Computed values

According to PBEsol on HSE06 geometries, B substituting for Ga neighboring B substituting for Ga (BGa–BGa) in wurtzite gallium nitride (charge +1, spin 1/2, about C1 symmetry, nucleus: Ga with 4 N at 1.93 to 1.99 Å, 4.36 Å from the atom with the most spin) has a CQ(⁶⁹Ga) of 9.61 MHz and a spin-up minus spin-down electron count in the atom's Voronoi cell of 0.016 electrons.